{"compound": "GaScAl2O6", "space_group": "#14", "method": "MACE-MPA-0 (machine-learned potential)", "highest zone-centre vibration of the computed cell [cm⁻¹]": 746.5}
{"compound": "PbSi3Ge4", "space_group": "#215", "method": "AM05", "highest zone-centre vibration of the computed cell [cm⁻¹]": 374.9, "energy of mixing from SiGe and PbGe in the F-43m structure [meV/atom]": 68.80}
{"compound": "ordered WHf0.5Ti0.5O4", "space_group": "#35", "method": "PET-OMat-S (machine-learned potential)", "remark": "doubtful: it relaxed to a cell whose proportions differ from the given one's by over 8%", "highest zone-centre vibration of the computed cell [cm⁻¹]": 747.2, "energy of mixing from WTiO4 and WHfO4 in the P-421m structure [meV/atom]": 4.822}
{"compound": "Ga2PAs", "space_group": "P3m1", "method": "GGA-PBE", "highest zone-centre vibration of the computed cell [cm⁻¹]": 344.2}
{"compound": "ordered AgSbTe0.5Se1.5", "space_group": "#139", "method": "SevenNet-l3i5 (machine-learned potential)", "highest zone-centre vibration of the computed cell [cm⁻¹]": 122.2}
{"compound": "zinc-blende HgSe", "space_group": "F-43m", "method": "Stillinger-Weber (force field)", "highest zone-centre vibration of the computed cell [cm⁻¹]": 216.3}
{"compound": "ordered Sr1.5Ca1.5NbO4", "space_group": "#69", "method": "SevenNet-l3i5 (machine-learned potential)", "highest zone-centre vibration of the computed cell [cm⁻¹]": 488.1, "energy of mixing from Ca3NbO4 and Sr3NbO4 in the Pm-3m structure [meV/atom]": 24.36}
{"compound": "ordered CaZr0.5Hf0.5O3", "space_group": "#225", "method": "GGA-PBEsol", "highest zone-centre vibration of the computed cell [cm⁻¹]": 897.8}
{"compound": "ordered CdSe0.25S0.5Te0.25", "space_group": "#6", "method": "WC", "highest zone-centre vibration of the computed cell [cm⁻¹]": 281.6, "energy of mixing from Cd4S3Te and Cd4Se3Te in the Pmm2 structure [meV/atom]": -0.565}
{"compound": "ordered Hf0.25Zr0.5Ti0.25O2", "space_group": "#121", "method": "GGA-PBEsol", "highest zone-centre vibration of the computed cell [cm⁻¹]": 733.7, "energy of mixing from Zr3TiO8 and Hf3TiO8 in the I-42m structure [meV/atom]": -0.379}
{"compound": "ordered In0.25Ga0.75Sb0.5As0.5", "space_group": "#38", "method": "PBE+D3(BJ)", "highest zone-centre vibration of the computed cell [cm⁻¹]": 228.6}
{"compound": "sphalerite zinc selenide", "method": "PBE+D3(BJ)", "highest zone-centre vibration of the computed cell [cm⁻¹]": 237.7}
{"compound": "ordered In0.5Ga0.5As", "space_group": "#8", "method": "GGA-PBEsol", "highest zone-centre vibration of the computed cell [cm⁻¹]": 244.9}
{"compound": "ordered CoNiAs0.5P1.5", "space_group": "#25", "method": "PET-OMat-S (machine-learned potential)", "highest zone-centre vibration of the computed cell [cm⁻¹]": 366.3}
{"compound": "ordered Bi2Se0.5S2.5", "space_group": "#11", "method": "r²SCAN", "highest zone-centre vibration of the computed cell [cm⁻¹]": 298.4, "energy of mixing from Bi2Se3 and Bi2S3 in the Pnma structure [meV/atom]": 1.198}
{"compound": "TiGeSi2N4O2", "space_group": "#1", "method": "GGA-PBEsol", "highest zone-centre vibration of the computed cell [cm⁻¹]": 977.4, "energy of mixing from GeSiN2O and TiSiN2O in the Cc structure [meV/atom]": 9.891}